{"compound": "Ta3AgAu", "space_group": "I4mm", "method": "DFT (PBEsol)", "remark": "doubtful: it relaxed to a cell whose proportions differ from the given one's by over 8%", "bulk modulus [GPa]": 199}
{"compound": "MoAl2Cu3", "space_group": "C2", "method": "EAM (force field)", "remark": "doubtful: it relaxed to a cell whose proportions differ from the given one's by over 8%", "bulk modulus [GPa]": 87}
{"compound": "Ta₂WC₃", "space_group": "I4/mmm", "method": "DFT (PBEsol)", "bulk modulus [GPa]": 358}
{"compound": "Cu₂GaBSe₃S", "space_group": "Pm", "method": "PET-MAD-S 1.6 (machine-learned potential)", "bulk modulus [GPa]": 76}
{"compound": "PdCuZnAl", "space_group": "F4̄3m", "method": "PET-OMat-S (machine-learned potential)", "bulk modulus [GPa]": 132}
{"compound": "Ru3PtZn", "space_group": "C2/c", "method": "PET-OMAD-S (machine-learned potential)", "bulk modulus [GPa]": 267}
{"compound": "ordered Hf₂NiAs₀.₅P₀.₅", "space_group": "P1̄", "method": "MACE-MPA-0 (machine-learned potential)", "bulk modulus [GPa]": 150}
{"compound": "Ti₆AlAs₂", "space_group": "P6̄2m", "method": "hybrid DFT (HSE06)", "bulk modulus [GPa]": 140}
{"compound": "MnRe₅Cd₂Ge₄", "space_group": "Cmmm", "method": "MACE-MPA-0 (machine-learned potential)", "remark": "not the ground state", "bulk modulus [GPa]": 136}
{"compound": "Y₃MnAl₃SiGe", "space_group": "P6̄", "method": "SevenNet-0 (machine-learned potential)", "bulk modulus [GPa]": 74}
{"compound": "MgNi₂H₃", "space_group": "Cmce", "method": "PET-OMat-S (machine-learned potential)", "bulk modulus [GPa]": 110}
{"compound": "RuNbO4", "space_group": "I41md", "method": "DFT (PBEsol)", "remark": "doubtful", "bulk modulus [GPa]": 255}
{"compound": "SrGa₂Te₄", "space_group": "Cccm", "method": "MACE-MPA-0 (machine-learned potential)", "bulk modulus [GPa]": 25}
{"compound": "ordered In₀.₂Ga₀.₂Al₀.₆Sb", "space_group": "Cm", "method": "PET-OMat-S+D3(BJ) (machine-learned potential)", "bulk modulus [GPa]": 50}
{"compound": "InGa3Se4", "space_group": "Pm-3m", "method": "DFT (PBEsol)", "bulk modulus [GPa]": 64}
{"compound": "AuSn₂Bi", "space_group": "R3̄m", "method": "DFT (PBEsol)", "bulk modulus [GPa]": 66}
{"compound": "BaPtTe", "space_group": "Cmcm", "method": "SOGGA", "bulk modulus [GPa]": 67}
{"compound": "Al4B2As3Sb3", "space_group": "Cm", "method": "PET-OMAD-S (machine-learned potential)", "bulk modulus [GPa]": 70}
{"compound": "Mg₃Y₃IrPt₂", "space_group": "P6̄2m", "method": "MACE-MPA-0 (machine-learned potential)", "bulk modulus [GPa]": 81}
{"compound": "Cd2SnGeAs4", "space_group": "I-42m", "method": "PET-OMat-S (machine-learned potential)", "bulk modulus [GPa]": 49}
{"compound": "Hf₂GaN", "space_group": "P6₃/mmc", "method": "PET-MAD-S 1.6 (machine-learned potential)", "bulk modulus [GPa]": 152}
{"compound": "Ga₂AlAsTe₃", "space_group": "Cm", "method": "PET-OMat-S (machine-learned potential)", "bulk modulus [GPa]": 33}
{"compound": "Sn6Te3SeS4", "space_group": "P1", "method": "PET-OMat-S (machine-learned potential)", "bulk modulus [GPa]": 24}
{"compound": "SnPbGe₃Si", "space_group": "Cm", "method": "SevenNet-l3i5 (machine-learned potential)", "bulk modulus [GPa]": 57}
{"compound": "Li₂CaY₃S₆", "space_group": "C2/m", "method": "DFT (PBEsol)", "bulk modulus [GPa]": 62}
{"compound": "ordered Sb₂S₀.₅Te₂.₅", "space_group": "Pm", "method": "PET-OMat-S+D3(BJ) (machine-learned potential)", "bulk modulus [GPa]": 36}
{"compound": "MnCdAl₄O₈", "space_group": "F4̄3m", "method": "hybrid DFT (HSE06)", "bulk modulus [GPa]": 199}
{"compound": "AgSeF₅", "space_group": "Cc", "method": "DFT (PBEsol)", "bulk modulus [GPa]": 8}
{"compound": "ordered CaSnSe₁.₅S₀.₅", "space_group": "I4/mmm", "method": "PET-MAD-S 1.6+D3(BJ) (machine-learned potential)", "bulk modulus [GPa]": 56}
{"compound": "SnGe4S4Te", "space_group": "R3m", "method": "PET-OMAD-S (machine-learned potential)", "bulk modulus [GPa]": 44}
{"compound": "ordered YAuSi₀.₅Ge₀.₅", "space_group": "Cm", "method": "DFT (PBEsol)", "bulk modulus [GPa]": 105}
{"compound": "RbCo₂Se₂", "space_group": "I4/mmm", "method": "MACE-MPA-0 (machine-learned potential)", "bulk modulus [GPa]": 32}